B3 Ru2 (space group #194), Na incorporated on the Ru sublattice, sublattice concentration 1/16 / GGA-PBEsol / substitution energy 5.20 eV